Calculated properties

With r2SCAN+rVV10//rev-vdW-DF2, we obtain for the reaction Ru(dmpd)2* + O* → Ru(dmpd)* + CH3C(CH2)CHC(CH2)(CH3)O* on Ru(10-15) (dmpd: 2,4-dimethylpentadienyl) (remark: this method puts whole depositions too far uphill) a reaction energy (each species adsorbed separately) of -0.53 eV.
Calculations on N2H4* → NH2NH* + H* on ethylbenzene-precovered Mo(110) (1.1 molecules/nm²) (1.75 nm² cell, PhEt: ethylbenzene) with rev-vdW-DF2 (remark: not checked against measurements) yield a reaction energy (each species adsorbed separately) of -1.29 eV.